Relaxed structures from a DFT study of Ni at the coincidence interface of Cu(111) with two sheets of graphene

They can include metastable forms and reference structures, such as a clean host or a free molecule. Learned potentials proposed many of the starting structures, and made any amorphous part.

A periodic cell (C52Cu83Ni), relaxed in r2SCAN+rVV10 with the first 38 atoms held:
136
Lattice="7.5521 4.3602 0 -7.5521 4.3602 0 0 0 22.0995" pbc="T T T"
C -0.976 0.972 15.995
C 1.734 1.643 15.992
C 3.09 1.979 15.993
C -0.589 2.314 15.988
C 0.766 2.649 15.987
C -2.912 2.985 15.992
C -1.557 3.321 15.987
C 3.477 3.32 15.992
C -5.236 3.655 15.992
C 4.833 3.656 15.995
C -3.881 3.991 15.993
C 1.154 3.991 15.98
C 2.509 4.326 15.987
C -6.204 4.662 15.993
C -1.17 4.662 15.98
C 0.186 4.997 15.978
C 5.22 4.997 15.995
C -3.493 5.333 15.992
C -2.138 5.668 15.987
C 2.897 5.668 15.988
C 4.252 6.003 15.995
C 0.573 6.339 15.98
C 1.929 6.674 15.987
C -1.75 7.01 15.988
C -0.395 7.345 15.987
C -0.008 8.686 15.992
Cu -1.072 1.363 19.25
Cu 5.219 3.543 19.25
Cu 3.962 5.725 19.25
Cu 1.446 1.365 19.251
Cu -4.851 3.544 19.251
Cu -2.331 3.541 19.253
Cu 0.188 3.544 19.256
Cu 2.705 3.545 19.253
Cu -3.59 5.722 19.251
Cu -1.074 5.722 19.256
Cu 1.443 5.726 19.256
Cu 0.183 7.905 19.253
Cu -2.328 2.093 1.233
Cu 0.19 2.094 1.234
Cu 2.708 2.093 1.234
Cu -6.104 4.274 1.233
Cu -3.586 4.273 1.233
Cu -1.068 4.273 1.235
Cu 1.449 4.273 1.235
Cu 3.967 4.272 1.234
Cu 6.483 4.274 1.234
Cu -2.327 6.454 1.234
Cu 0.19 6.454 1.235
Cu 2.707 6.453 1.233
Cu -1.07 1.367 3.288
Cu 1.447 1.367 3.286
Cu -4.846 3.546 3.284
Cu -2.327 3.546 3.286
Cu 0.189 3.546 3.29
Cu 2.707 3.545 3.289
Cu 5.224 3.546 3.289
Cu -3.586 5.727 3.286
Cu -1.069 5.726 3.289
Cu 1.448 5.725 3.287
Cu 3.965 5.725 3.286
Cu 0.188 7.907 3.287
Cu 0.19 0.64 5.342
Cu -3.586 2.819 5.334
Cu -1.069 2.82 5.344
Cu 1.449 2.82 5.344
Cu 3.966 2.818 5.344
Cu -4.845 5.001 5.335
Cu -2.328 4.999 5.343
Cu 0.19 5 5.345
Cu 2.707 5 5.343
Cu 5.224 5 5.343
Cu -1.069 7.18 5.344
Cu 1.446 7.179 5.335
Cu -2.325 2.096 7.387
Cu 0.196 2.095 7.392
Cu 2.711 2.094 7.39
Cu -6.097 4.274 7.382
Cu -3.587 4.273 7.381
Cu -1.067 4.275 7.394
Cu 1.453 4.277 7.394
Cu 3.969 4.277 7.391
Cu 6.489 4.275 7.391
Cu -2.325 6.453 7.393
Cu 0.194 6.456 7.392
Cu 2.709 6.46 7.382
Cu -1.071 1.372 9.419
Cu 1.458 1.354 9.424
Ni -4.845 3.547 9.356
Cu 0.191 3.549 9.422
Cu 2.711 3.542 9.424
Cu 5.229 3.547 9.418
Cu -2.345 3.55 9.422
Cu -3.59 5.711 9.425
Cu -1.063 5.73 9.426
Cu 1.46 5.74 9.426
Cu 3.957 5.74 9.418
Cu 0.209 7.912 9.424
C 0.275 1.351 12.679
C 1.631 1.686 12.671
C -2.048 2.022 12.688
C -0.693 2.357 12.684
C -4.372 2.693 12.67
C -3.016 3.029 12.679
C 2.018 3.028 12.674
C 3.373 3.364 12.678
C -5.34 3.699 12.663
C -0.305 3.699 12.677
C 1.05 4.035 12.674
C 6.084 4.034 12.687
C -2.629 4.37 12.676
C 7.44 4.369 12.68
C -1.274 4.705 12.677
C 3.761 4.706 12.684
C -4.953 5.041 12.666
C 5.116 5.041 12.69
C -3.598 5.376 12.671
C 1.437 5.376 12.672
C 2.793 5.712 12.677
C -0.887 6.047 12.675
C 0.469 6.382 12.672
C -3.211 6.718 12.678
C -1.855 7.053 12.681
C 0.856 7.724 12.67
Cu 0.185 0.638 21.285
Cu -3.592 2.816 21.285
Cu -1.074 2.817 21.286
Cu 1.445 2.817 21.287
Cu 3.962 2.816 21.285
Cu -4.85 4.997 21.285
Cu -2.333 4.996 21.287
Cu 0.185 4.997 21.289
Cu 2.703 4.997 21.286
Cu 5.22 4.997 21.283
Cu -1.074 7.178 21.286
Cu 1.443 7.178 21.286

A slab (C52Cu83Ni), relaxed in r2SCAN+rVV10 with the first 38 atoms held:
136
Lattice="7.5521 4.3602 0 -7.5521 4.3602 0 0 0 31.86" pbc="T T F"
C -0.976 0.972 9.832
C 1.734 1.643 9.83
C 3.09 1.979 9.83
C -0.589 2.314 9.825
C 0.766 2.649 9.824
C -2.912 2.985 9.829
C -1.557 3.321 9.824
C 3.477 3.32 9.829
C -5.236 3.655 9.83
C 4.833 3.656 9.832
C -3.881 3.991 9.83
C 1.154 3.991 9.818
C 2.509 4.326 9.824
C -6.204 4.662 9.83
C -1.17 4.662 9.818
C 0.186 4.997 9.815
C 5.22 4.997 9.832
C -3.493 5.333 9.83
C -2.138 5.668 9.824
C 2.897 5.668 9.825
C 4.252 6.003 9.832
C 0.573 6.339 9.818
C 1.929 6.674 9.824
C -1.75 7.01 9.825
C -0.395 7.345 9.824
C -0.008 8.686 9.829
Cu -1.072 1.363 13.087
Cu 1.446 1.365 13.088
Cu -4.851 3.544 13.088
Cu -2.331 3.541 13.09
Cu 0.188 3.544 13.093
Cu 2.705 3.545 13.09
Cu 5.219 3.543 13.087
Cu -3.59 5.722 13.088
Cu -1.074 5.722 13.093
Cu 1.443 5.726 13.093
Cu 3.962 5.725 13.087
Cu 0.183 7.905 13.09
C 0.301 1.294 6.467
C 1.656 1.629 6.467
C -2.023 1.965 6.467
C -0.668 2.3 6.466
C -4.347 2.636 6.467
C -2.991 2.971 6.467
C 2.044 2.971 6.466
C 3.399 3.306 6.467
C -5.315 3.642 6.467
C -0.28 3.642 6.465
C 1.075 3.977 6.465
C 6.11 3.977 6.467
C -2.604 4.313 6.466
C 7.466 4.313 6.467
C -1.248 4.648 6.465
C 3.786 4.648 6.467
C -4.928 4.983 6.467
C 5.142 4.983 6.468
C -3.572 5.319 6.467
C 1.463 5.319 6.465
C 2.818 5.654 6.466
C -0.861 5.99 6.465
C 0.494 6.325 6.465
C -3.185 6.66 6.467
C -1.829 6.996 6.466
C 0.882 7.666 6.466
Cu 0.185 0.637 15.125
Cu -3.593 2.816 15.125
Cu -1.074 2.816 15.126
Cu 1.445 2.816 15.127
Cu 3.961 2.816 15.125
Cu -4.85 4.996 15.125
Cu -2.333 4.995 15.127
Cu 0.184 4.996 15.129
Cu 2.702 4.997 15.126
Cu 5.219 4.997 15.124
Cu -1.075 7.177 15.126
Cu 1.442 7.178 15.127
Cu -2.329 2.092 17.176
Cu 0.189 2.093 17.177
Cu 2.707 2.092 17.177
Cu -6.105 4.273 17.176
Cu -3.587 4.272 17.177
Cu -1.07 4.272 17.178
Cu 1.448 4.272 17.177
Cu 3.965 4.272 17.176
Cu 6.482 4.274 17.176
Cu -2.328 6.452 17.177
Cu 0.189 6.453 17.177
Cu 2.706 6.452 17.177
Cu -1.071 1.368 19.234
Cu 1.447 1.365 19.232
Cu -4.847 3.545 19.232
Cu -2.329 3.545 19.234
Cu 0.188 3.545 19.234
Cu 2.706 3.545 19.232
Cu 5.223 3.546 19.232
Cu -3.586 5.724 19.234
Cu -1.07 5.725 19.234
Cu 1.445 5.725 19.234
Cu 3.964 5.725 19.231
Cu 0.188 7.906 19.232
Cu 0.189 0.641 21.288
Cu -3.589 2.818 21.286
Cu -1.07 2.827 21.296
Cu 1.449 2.819 21.287
Cu 3.967 2.818 21.288
Cu -4.844 4.998 21.288
Cu -2.322 4.995 21.296
Cu 0.182 4.995 21.296
Cu 2.705 4.998 21.287
Cu 5.224 5.001 21.288
Cu -1.069 7.181 21.287
Cu 1.446 7.178 21.288
Cu -2.32 2.102 23.334
Cu 0.186 2.102 23.334
Cu 2.708 2.095 23.336
Cu -6.101 4.275 23.336
Cu -3.575 4.275 23.334
Ni -1.066 4.275 23.341
Cu 1.442 4.275 23.334
Cu 3.968 4.274 23.336
Cu 6.486 4.272 23.335
Cu -2.321 6.445 23.334
Cu 0.189 6.446 23.334
Cu 2.711 6.455 23.336
Cu -1.068 1.362 25.371
Cu 1.448 1.368 25.372
Cu -4.843 3.547 25.372
Cu -2.323 3.549 25.354
Cu 0.187 3.549 25.354
Cu 2.706 3.547 25.371
Cu 5.226 3.545 25.372
Cu -3.59 5.729 25.371
Cu -1.068 5.722 25.354
Cu 1.454 5.729 25.371
Cu 3.968 5.728 25.372
Cu 0.19 7.905 25.372

A slab (C52Cu83Ni), relaxed in r2SCAN+rVV10 with the first 38 atoms held:
136
Lattice="7.5521 4.3602 0 -7.5521 4.3602 0 0 0 31.86" pbc="T T F"
C -0.976 0.972 9.832
C 1.734 1.643 9.83
C 3.09 1.979 9.83
C -0.589 2.314 9.825
C 0.766 2.649 9.824
C -2.912 2.985 9.829
C -1.557 3.321 9.824
C 3.477 3.32 9.829
C -5.236 3.655 9.83
C 4.833 3.656 9.832
C -3.881 3.991 9.83
C 1.154 3.991 9.818
C 2.509 4.326 9.824
C -6.204 4.662 9.83
C -1.17 4.662 9.818
C 0.186 4.997 9.815
C 5.22 4.997 9.832
C -3.493 5.333 9.83
C -2.138 5.668 9.824
C 2.897 5.668 9.825
C 4.252 6.003 9.832
C 0.573 6.339 9.818
C 1.929 6.674 9.824
C -1.75 7.01 9.825
C -0.395 7.345 9.824
C -0.008 8.686 9.829
Cu -1.072 1.363 13.087
Cu 1.446 1.365 13.088
Cu -4.851 3.544 13.088
Cu -2.331 3.541 13.09
Cu 0.188 3.544 13.093
Cu 2.705 3.545 13.09
Cu 5.219 3.543 13.087
Cu -3.59 5.722 13.088
Cu -1.074 5.722 13.093
Cu 1.443 5.726 13.093
Cu 3.962 5.725 13.087
Cu 0.183 7.905 13.09
C 0.354 1.298 6.466
C 1.71 1.633 6.466
C -1.97 1.969 6.466
C -0.614 2.304 6.465
C -4.293 2.639 6.466
C -2.938 2.975 6.466
C 2.097 2.975 6.465
C 3.452 3.31 6.466
C -5.262 3.646 6.466
C -0.227 3.646 6.464
C 1.129 3.981 6.464
C 6.163 3.981 6.466
C -2.551 4.316 6.465
C -1.195 4.652 6.464
C 3.84 4.652 6.466
C -4.874 4.987 6.466
C 5.195 4.987 6.467
C -3.519 5.323 6.466
C 1.516 5.322 6.464
C 2.871 5.658 6.465
C -0.808 5.993 6.464
C 0.548 6.329 6.464
C -3.131 6.664 6.466
C -1.776 7 6.465
C 0.935 7.67 6.465
C -0.033 8.677 6.466
Cu 0.185 0.637 15.125
Cu -3.593 2.816 15.124
Cu -1.074 2.816 15.126
Cu 1.444 2.816 15.127
Cu 3.961 2.816 15.125
Cu -4.85 4.996 15.125
Cu -2.333 4.995 15.126
Cu 0.184 4.997 15.128
Cu 2.702 4.997 15.125
Cu 5.219 4.996 15.123
Cu -1.075 7.177 15.126
Cu 1.442 7.178 15.127
Cu -2.328 2.093 17.175
Cu 0.19 2.093 17.177
Cu 2.707 2.092 17.177
Cu -6.105 4.274 17.177
Cu -3.587 4.272 17.176
Cu -1.069 4.273 17.177
Cu 1.449 4.273 17.177
Cu 3.966 4.272 17.175
Cu 6.482 4.273 17.176
Cu -2.328 6.452 17.177
Cu 0.188 6.453 17.178
Cu 2.706 6.453 17.176
Cu -1.069 1.366 19.231
Cu 1.447 1.365 19.235
Cu -4.848 3.546 19.231
Cu -2.328 3.546 19.232
Cu 0.189 3.546 19.234
Cu 2.706 3.544 19.232
Cu 5.223 3.544 19.231
Cu -3.588 5.724 19.234
Cu -1.071 5.725 19.235
Cu 1.445 5.726 19.232
Cu 3.964 5.725 19.228
Cu 0.187 7.906 19.234
Cu 0.189 0.64 21.293
Cu -3.587 2.821 21.282
Cu -1.069 2.819 21.291
Cu 1.448 2.819 21.293
Cu 3.966 2.819 21.291
Cu -4.846 4.999 21.293
Cu -2.328 4.998 21.293
Cu 0.19 5 21.293
Cu 2.705 4.998 21.282
Cu 5.225 4.998 21.282
Cu -1.07 7.18 21.292
Cu 1.448 7.18 21.291
Cu -2.327 2.093 23.331
Cu 0.191 2.094 23.345
Cu 2.71 2.096 23.345
Cu -6.1 4.273 23.345
Cu -3.584 4.273 23.342
Cu -1.068 4.273 23.345
Cu 1.452 4.275 23.343
Cu 3.968 4.277 23.332
Cu 6.484 4.275 23.342
Cu -2.326 6.456 23.345
Cu 0.194 6.454 23.345
Cu 2.711 6.453 23.332
Ni 3.966 5.727 25.3
Cu -1.086 1.37 25.381
Cu 1.449 1.366 25.378
Cu -4.838 3.53 25.38
Cu -2.333 3.53 25.381
Cu 0.194 3.549 25.381
Cu 2.718 3.56 25.381
Cu 5.214 3.56 25.38
Cu -3.586 5.722 25.381
Cu -1.069 5.727 25.378
Cu 1.466 5.729 25.381
Cu 0.186 7.909 25.381

A slab (C52Cu84Ni), relaxed in r2SCAN+rVV10 with the first 38 atoms held:
137
Lattice="7.5521 4.3602 0 -7.5521 4.3602 0 0 0 31.86" pbc="T T F"
C -0.976 0.972 9.832
C 1.734 1.643 9.83
C 3.09 1.979 9.83
C -0.589 2.314 9.825
C 0.766 2.649 9.824
C -2.912 2.985 9.829
C -1.557 3.321 9.824
C 3.477 3.32 9.829
C -5.236 3.655 9.83
C 4.833 3.656 9.832
C -3.881 3.991 9.83
C 1.154 3.991 9.818
C 2.509 4.326 9.824
C -6.204 4.662 9.83
C -1.17 4.662 9.818
C 0.186 4.997 9.815
C 5.22 4.997 9.832
C -3.493 5.333 9.83
C -2.138 5.668 9.824
C 2.897 5.668 9.825
C 4.252 6.003 9.832
C 0.573 6.339 9.818
C 1.929 6.674 9.824
C -1.75 7.01 9.825
C -0.395 7.345 9.824
C -0.008 8.686 9.829
Cu -1.072 1.363 13.087
Cu 1.446 1.365 13.088
Cu -4.851 3.544 13.088
Cu -2.331 3.541 13.09
Cu 0.188 3.544 13.093
Cu 2.705 3.545 13.09
Cu 5.219 3.543 13.087
Cu -3.59 5.722 13.088
Cu -1.074 5.722 13.093
Cu 1.443 5.726 13.093
Cu 3.962 5.725 13.087
Cu 0.183 7.905 13.09
Ni 2.474 4.387 4.947
C -0.045 0.027 6.473
C 0.34 1.367 6.476
C 1.693 1.693 6.479
C -1.98 2.04 6.476
C -0.628 2.375 6.475
C -4.301 2.722 6.478
C -2.948 3.048 6.475
C 2.081 3.035 6.502
C 3.448 3.373 6.502
C -5.273 3.719 6.475
C -0.251 3.715 6.477
C 1.105 4.05 6.5
C 6.154 4.051 6.476
C -2.563 4.388 6.471
C -1.21 4.724 6.473
C 3.839 4.725 6.503
C -4.887 5.056 6.475
C 5.195 5.06 6.48
C -3.53 5.391 6.475
C 1.496 5.403 6.5
C 2.863 5.74 6.501
C -0.822 6.066 6.473
C 0.527 6.409 6.477
C -3.136 6.726 6.478
C -1.787 7.069 6.475
C 0.922 7.745 6.474
Cu 0.185 0.637 15.126
Cu -3.592 2.816 15.126
Cu -1.074 2.816 15.127
Cu 1.445 2.817 15.127
Cu 3.962 2.816 15.126
Cu -4.85 4.997 15.126
Cu -2.333 4.996 15.127
Cu 0.185 4.997 15.129
Cu 2.703 4.997 15.127
Cu 5.22 4.997 15.124
Cu -1.074 7.177 15.127
Cu 1.443 7.178 15.127
Cu -2.328 2.093 17.176
Cu 0.19 2.093 17.177
Cu 2.708 2.093 17.177
Cu -6.104 4.274 17.177
Cu -3.587 4.273 17.177
Cu -1.069 4.273 17.178
Cu 1.449 4.273 17.178
Cu 3.966 4.273 17.176
Cu 6.483 4.273 17.176
Cu -2.327 6.453 17.177
Cu 0.19 6.454 17.178
Cu 2.707 6.453 17.177
Cu -1.07 1.366 19.234
Cu 1.448 1.366 19.234
Cu -4.846 3.546 19.234
Cu -2.328 3.546 19.234
Cu 0.189 3.546 19.234
Cu 2.707 3.546 19.234
Cu 5.224 3.546 19.234
Cu -3.587 5.726 19.234
Cu -1.07 5.726 19.234
Cu 1.448 5.726 19.234
Cu 3.965 5.726 19.234
Cu 0.189 7.906 19.234
Cu 0.189 0.639 21.291
Cu -3.587 2.819 21.291
Cu -1.07 2.819 21.291
Cu 1.448 2.819 21.291
Cu 3.965 2.819 21.291
Cu -4.846 4.999 21.291
Cu -2.328 4.999 21.291
Cu 0.189 4.999 21.291
Cu 2.706 4.999 21.291
Cu 5.224 4.999 21.291
Cu -1.07 7.179 21.291
Cu 1.448 7.179 21.291
Cu -2.323 2.095 23.342
Cu 0.194 2.095 23.343
Cu 2.711 2.095 23.342
Cu -6.1 4.275 23.343
Cu -3.582 4.275 23.342
Cu -1.065 4.275 23.343
Cu 1.453 4.275 23.343
Cu 3.97 4.275 23.342
Cu 6.487 4.275 23.342
Cu -2.323 6.455 23.343
Cu 0.194 6.455 23.343
Cu 2.711 6.455 23.342
Cu -1.066 1.368 25.381
Cu 1.452 1.368 25.381
Cu -4.842 3.548 25.381
Cu -2.324 3.548 25.381
Cu 0.193 3.548 25.381
Cu 2.71 3.548 25.381
Cu 5.228 3.548 25.381
Cu -3.583 5.728 25.381
Cu -1.066 5.728 25.381
Cu 1.452 5.728 25.381
Cu 3.969 5.728 25.381
Cu 0.193 7.908 25.381
